Simulation summary

DFT (r2SCAN) predicts that potassium thioantimonite [#198] has a net moment of 0.0 μB per atom.
DFT (r2SCAN) predicts that ZrIr2Si2 [#129] has a net moment of 0.0 μB per atom.
hybrid DFT (HSE06) predicts that trirutile cobalt tantalate has a net moment of 0.0 μB per atom.
DFT (r2SCAN) predicts that ZnInAsTe [Pmn21] has a net moment of 0.0 μB per atom.